DFT results

Within rev-vdW-DF2, CoCp(CO)2 adsorbed on bare Ir(111) (coverage 0.98 × 10¹⁴ cm⁻², molecular state) (remark: partly dissociated, with a bond stretched by over 18%; at best metastable, as a reacted form is lower in r2SCAN+rVV10) is found to have a minimum C-Ir distance between adsorbate C and surface Ir of 1.93 Å.